Computed values

[r2SCAN+rVV10] hydroxylated α-quartz SiO2(10-10) with 7.6 vicinal silanols nm⁻², etch step (*O)2SiF2 + HF(g) → (*O)SiF3 + *OH (HF breaking the Si-O back bond; once the site has reacted with 1 HF), periodic slab with a lateral area of 1.31 nm²: Si-F distance at the transition state (a bond that the reaction forms) = 1.97 Å, O-H distance at the transition state (a bond that the reaction forms) = 1.13 Å, scissile F–H bond length in the transition structure = 1.23 Å, scissile Si–O bond length in the transition structure = 1.73 Å, lower limit on the imaginary-mode frequency νi at the saddle point = 561 1/cm